Calculated properties

formula	system	theory	remark	vacuum level at the polarization's positive face minus that at its negative face [eV]
freestanding (111) membrane of 5 cation layers taken from the rhombohedral R3 polymorph of HfO2	indexed on a 5.1 × 5.1 × 5.1 Å cell, with 2 × (O replaced by NH) on each face per 44 Å² cell, faces named by its polarization as cut	LDA on r²SCAN+rVV10 geometries	not checked against measurements; the film left that phase as it relaxed, and what it became depends on the search; sensitive to the arrangement of H	0.00
unsupported (111) nanosheet comprising 5 cationic layers of orthorhombic Pca21-Hf0.5Zr0.5O2	alternating hafnium and zirconium planes, polar along c, strained -1.5% in both in-plane directions, both faces bare	LDA on r²SCAN+rVV10 geometries	not checked against measurements; it may have no barrier to the lower form; only metastable	-1.98